crystal & symmetry & system & functional & result \\
\hline
PdHf11O24 & P1 & (001) surface & r2SCAN meta-GGA & surface energy σ 1.27 J/m² \\
CdPdSn₂O₆ & Cmmm & (021)-oriented surface & r²SCAN+rVV10 & E$_{vac}$ − E$_{VBM}$ 5.26 eV \\
rubidium telluride RbTe$_3$ & Cmcm, #63 & (100) slab & r²SCAN+rVV10 & surface energy σ 0.24 J/m² \\
In$_2$AsSe & P-3m1, #164 & - & r²SCAN+rVV10 & magnetic moment 0.00 μB per atom \\
niobium molybdenum rhenium oxide Nb$_{11}$Mo$_6$ReO$_{48}$ & P1, #1 & - & HSE06 hybrid DFT & theoretical energy band gap 1.19 eV \\
CuAlSi2TeS5 & P2 & - & HSE06 hybrid DFT & theoretical energy band gap 2.32 eV \\
WTa$_3$CsSi$_8$N$_{16}$ & P-6m2, #187 & - & r2SCAN meta-GGA & mass density 5.67 g/cm^3; E$_{compound}$ − E$_{competing}$ phases 24 meV per atom; cohesive energy (E$_{coh}$) 6.26 eV/atom \\
Zn6In5GaAs6Te6 & P1 & (3-23) surface & r²SCAN+rVV10 & surface energy σ 0.57 J/m² \\
Th$_5$N$_6$H$_2$ & R-3m, #166 & - & r2SCAN meta-GGA & formation enthalpy -1.65 eV/atom \\
tantalum selenide TaSe$_3$ & P2$_1$/m, #11 & - & r²SCAN+D4 & modulus of rigidity 25 GPa; Young's modulus 63 GPa \\
SnO$_5$S & P2$_1$2$_1$2$_1$, #19 & - & HSE06 hybrid DFT & theoretical energy band gap 4.17 eV \\
manganese tantalum selenide MnTa$_3$Se$_6$ & P6$_3$22, #182 & elements: metals & r²SCAN+rVV10 & lowest formation energy of an A$_B$ + B$_A$ antisite defect pair 2.25 eV \\